Simulation summary

Compound  System  Functional  Remark  Result
a-In–Ga–Zn–O with cation ratio In:Ga:Zn = 3:1:2  metal atom (of those within 4 Å) whose 1s level changes most at an O vacancy (charge +2)  HSE06 on r2SCAN geometries  such values missed their lab check, which had only other elements; a learned potential made the glass; some sites include a lasting rearrangement of the glass  mean abs(C_Q) of ¹¹⁵In over 12 sites where the atom is In 309 MHz; unsigned quadrupolar coupling C_Q of the ¹¹⁵In nucleus, lowest value among 12 sites where the species is In 179 MHz; largest absolute ¹¹⁵In quadrupole coupling constant C_Q among 12 sites where the atom is In 432 MHz; spread (1 s.d.) in the absolute value of the nuclear quadrupole coupling constant C_Q of ¹¹⁵In among 12 sites where the atom is indium 83 MHz; 4-site mean of the magnitude of C_Q = eQV_zz/h for In-115 bound to 4 O 287 MHz; 8-site mean of the magnitude of C_Q = eQV_zz/h for In-115 bound to 5 O 320 MHz
amorphous InGaZnO4 of low density (4.75 g/cm³)  nearest metal to an H on metal at an O vacancy holding two H (charge 0)  HSE06 on r2SCAN geometries  such values missed their lab check, which had only other elements; a learned potential made the glass  mean abs(C_Q) of ¹¹⁵In over 5 sites where the atom is In 335 MHz; unsigned quadrupolar coupling C_Q of the ¹¹⁵In nucleus, lowest value among 5 sites where the species is In 197 MHz; largest absolute ¹¹⁵In quadrupole coupling constant C_Q among 5 sites where the atom is In 499 MHz; spread (1 s.d.) in the absolute value of the nuclear quadrupole coupling constant C_Q of ¹¹⁵In among 5 sites where the atom is indium 144 MHz
a-In–Ga–Zn–O with cation ratio In:Ga:Zn = 4:1:1  metal with a share of the trapped electrons at interstitial H (charge -1; with two electrons trapped on metals)  HSE06 on r2SCAN geometries  such values missed their lab check, which had only other elements; a learned potential made the glass; some sites may ionize in a larger cell; some sites aren't minima in HSE06; most sites include a lasting rearrangement of the glass; most sites are probably less stable than at charge +1  mean abs(C_Q) of ¹¹⁵In over 23 sites where the atom is In 280 MHz; unsigned quadrupolar coupling C_Q of the ¹¹⁵In nucleus, lowest value among 23 sites where the species is In 153 MHz; largest absolute ¹¹⁵In quadrupole coupling constant C_Q among 23 sites where the atom is In 388 MHz; spread (1 s.d.) in the absolute value of the nuclear quadrupole coupling constant C_Q of ¹¹⁵In among 23 sites where the atom is indium 60 MHz; 4-site mean of the magnitude of C_Q = eQV_zz/h for In-115 bound to 3 O 337 MHz; 15-site mean of the magnitude of C_Q = eQV_zz/h for In-115 bound to 4 O 264 MHz
amorphous In-Ga-Zn oxide (In:Ga:Zn = 10:1:1)  nearest metal to an H on metal at an O vacancy holding two H (charge +2)  r2SCAN  such values missed their lab check, which had only other elements; a learned potential made the glass  mean abs(C_Q) of ¹¹⁵In over 4 sites where the atom is In 173 MHz; unsigned quadrupolar coupling C_Q of the ¹¹⁵In nucleus, lowest value among 4 sites where the species is In 62 MHz; largest absolute ¹¹⁵In quadrupole coupling constant C_Q among 4 sites where the atom is In 286 MHz; spread (1 s.d.) in the absolute value of the nuclear quadrupole coupling constant C_Q of ¹¹⁵In among 4 sites where the atom is indium 97 MHz